Simulation summary

formula & case & method & remark & result \\
\hline
gaseous Si(OH)4 & name: tetrahydroxysilane & CCSD(T)//ωB97X-D3(BJ) & not checked against measurements & vertical ionization energy 12.19 eV; adiabatic ionization potential 11.19 eV \\
gaseous Ga(allyl)2 & name: bis(allyl)gallium & B2GP-PLYP-D3(BJ)//ωB97X-D3(BJ) & not checked against measurements & vertical ionization energy 6.63 eV; adiabatic ionization potential 5.92 eV; VEA 1.14 eV; adiabatic electron affinity (AEA) 1.58 eV; anion VDE 1.84 eV \\
gaseous SBr2 & name: sulfur dibromide & CCSD(T)//ωB97X-D3(BJ) & not checked against measurements & vertical ionization energy 9.25 eV; VEA 0.85 eV; adiabatic electron affinity (AEA) 2.18 eV; anion VDE 3.52 eV \\
gaseous RhF(CO)3 & name: tricarbonylfluororhodium & r²SCAN-D4//ωB97X-D3(BJ) & not checked against measurements & vertical ionization energy 9.32 eV; adiabatic ionization potential 9.24 eV; VEA 1.20 eV; adiabatic electron affinity (AEA) 1.63 eV; anion VDE 2.23 eV \\
gaseous APTES & name: (3-aminopropyl)triethoxysilane & B2GP-PLYP-D3(BJ)//ωB97X-D3(BJ) & - & vertical ionization energy 8.84 eV; adiabatic ionization potential 7.82 eV \\
gaseous InCl2(NMe2) & name: dichloro(dimethylamido)indium & PBE0-D3(BJ)//ωB97X-D3(BJ) & not checked against measurements & vertical ionization energy 8.38 eV; adiabatic ionization potential 7.87 eV; VEA 0.49 eV; adiabatic electron affinity (AEA) 1.84 eV; anion VDE 2.63 eV \\
gaseous GeF2(NH2) & name: amidodifluorogermanium & B2GP-PLYP-D3(BJ)//ωB97X-D3(BJ) & not checked against measurements & vertical ionization energy 9.56 eV; adiabatic ionization potential 8.45 eV; VEA 1.95 eV; adiabatic electron affinity (AEA) 2.77 eV; anion VDE 3.55 eV \\
gaseous SiH3(CH2SiMe3) & name: (trimethylsilylmethyl)silane & ωB97M-V//ωB97X-D3(BJ) & not checked against measurements & vertical ionization energy 10.17 eV; adiabatic ionization potential 9.21 eV \\
gaseous BEt2Cl & name: chlorodiethylborane & r²SCAN-D4//ωB97X-D3(BJ) & this method's mean absolute error is over its lab check's limit & vertical ionization energy 9.72 eV \\
gaseous TeMe(vinyl) & name: methyl(vinyl)tellurium & CCSD(T)//ωB97X-D3(BJ) & not checked against measurements & vertical ionization energy 7.82 eV; adiabatic ionization potential 7.77 eV \\
gaseous Hf(SiMe3)(OMe)3 & name: trimethoxo(trimethylsilyl)hafnium & ωB97M-V//ωB97X-D3(BJ) & not checked against measurements & vertical ionization energy 7.75 eV; adiabatic ionization potential 7.04 eV \\
gaseous SO2H2 & name: dihydridodioxosulfur & ωB97M-V//ωB97X-D3(BJ) & - & vertical ionization energy 12.14 eV \\